Computed values

[HSE06] KVO2(SeO4)·H2O in P2_1/c, #14: net magnetic moment μ = 0.00 Bohr magnetons per atom
[Boltzmann equation in r2SCAN+U] MnNiO6Sc2 in P2_1/c, #14: κC/(κP + κC) at T = 300 K (r2SCAN+U phonon BTE) = 15.00 %, average phonon linewidth-to-frequency ratio at 300 K from the Boltzmann transport equation with r2SCAN+U = 2.50 %
[rev-vdW-DF2] Sr2N (strontium subnitride) in R-3m, #166: crystal density = 3.63 g cm⁻³, energy relative to the most stable decomposition products = -88 meV/atom, D(EF) = 0.34 per eV per atom [observed: density 3.547 g/cm³ (X-ray)]
[HSE06] CdCu2S4Si in I-42m, #121: calculated electronic band gap = 2.33 eV [observed: CdCu2S4Si (wurtz-stannite, Pmn21): band gap 2.45 eV (300 K, indirect)]